CaMg3Te4 (calcium magnesium telluride) [Pmn2_1, No. 31] | HSE06 | calculated electronic band gap: 3.2 eV
CuFeO(PO4) [C2/c, No. 15] | r²SCANh | calculated electronic band gap: 2.7 eV
orthorhombic CsAgCl2 | r2SCAN | calculated electronic band gap: 2.8 eV [lab value: optical gap = 4.38 eV (powder, indirect, microcrystals grown with NaCl additive (Na/Ag = 0.5), Tauc plot)]
GeSiH2F6 [R3m] | rev-vdW-DF2 | calculated electronic band gap: 7.0 eV